Calculated properties

RbLi2SbI6 (R-3) by r2SCAN+rVV10 shifted to the HSE06 gap -> refractive index at long wavelengths 2.16, electronic permittivity 4.65, refractive index at 589 nm 2.34, birefringence at long wavelengths 0.076, birefringence at 589 nm 0.113, Abbe number 7.5
Hf3Zr2Rh3 (Immm) by r2SCAN -> width of hyperbolic range 0.00 eV, mean interband ε2 from 800 to 2500 nm 46
KAgSeO4 (P31c) by r2SCAN -> hole mass (in the ab plane) 2.1 m_e
La2CoGa4Sn2 (I4/mmm) by r2SCAN -> electrons per atom (filled shells, Ga 4s) 1.2, band centre from the Fermi level (filled shells, Ga 4s) -6.05 eV, electrons per atom (filled shells, Ga 4p) 1.9, band centre from the Fermi level (filled shells, Ga 4p) -3.02 eV, electrons per atom (filled shells, Sn 5s) 1.3, band centre from the Fermi level (filled shells, Sn 5s) -7.60 eV
Tl2AgIn3F12 (R-3m) by r2SCAN shifted to the HSE06 gap -> refractive index at 589 nm (across c) 1.61, refractive index at 589 nm (along c) 1.64
Li4MgGa (P6/mmm) by r2SCAN -> electrons per atom (filled shells, Ga 4s) 1.5, band centre from the Fermi level (filled shells, Ga 4s) -5.83 eV, electrons per atom (filled shells, Ga 4p) 3.5, band centre from the Fermi level (filled shells, Ga 4p) -1.40 eV
NbP3O9 (Cc) by r2SCAN -> elastic constant (C11) 80.3 GPa, elastic constant (C12) 36.3 GPa, elastic constant (C13) 20.8 GPa, elastic constant (C22) 101 GPa, elastic constant (C23) 31.4 GPa, elastic constant (C33) 58.5 GPa
InCrTeO6 (P-31c) by r2SCAN+U -> electron density of states mass 0.36 m_e, effective density of conduction states at 300 K 5.5e+18 per cm³, distance to the next conduction band of its spin 1.42 eV, hole mass 3.7 m_e, hole density of states mass 5.0 m_e, effective density of valence states at 300 K 2.8e+20 per cm³
GdH2Cl (R-3m) by HSE06 -> computed band gap 2.54 eV
NiCu8 (I4/mmm) by r2SCAN -> volume 11.3 Å³/atom
K3Tm2YSe6 (C2/m) by r2SCAN+rVV10 -> electron density of states mass 1.4 m_e, effective density of conduction states at 300 K 4.1e+19 per cm³, distance to the next conduction band 0.38 eV, hole mass 0.69 m_e, hole density of states mass 1.4 m_e, effective density of valence states at 300 K 3.9e+19 per cm³
Ba3RhC4 (C2/m) by r2SCAN -> mean Bader charge (Ba) 1.31 e, mean Bader charge (Rh) -0.55 e, mean Bader charge (C) -0.85 e
Na3Np3ZrS8 (R-3m) by r2SCAN -> quadrupole coupling size (Zr) 2.50 MHz, highest NQR line (Zr) 0.749 MHz
Tl5AtCl4 (C2/m) by r2SCAN+rVV10 -> energy above hull 38 meV/atom, density 6.80 g/cm³, formation energy with spin-orbit coupling -0.952 eV/atom
BaCaSnCl6 (P-31c) by r2SCAN+rVV10 -> quadrupole coupling size (Ca) 0.246 MHz, highest NQR line (Ca) 0.053 MHz, field gradient Vzz (Sn) 1.52 ×10²¹ V/m², field gradient's asymmetry (Sn) 0.00, field gradient Vzz (Cl) -4.70 ×10²¹ V/m², field gradient's asymmetry (Cl) 0.89
Mg4Ag3Au (R-3m) by r2SCAN -> unscreened plasma energy of free electrons 8.03 eV, least unscreened plasma energy over polarisations 7.81 eV, lowest plasmon 7.95 eV, plasmonic quality −ε1/ε2 at 633 nm 0.74, sunlight absorbed by an opaque piece 17 %, daylight through a 10 nm film 20 %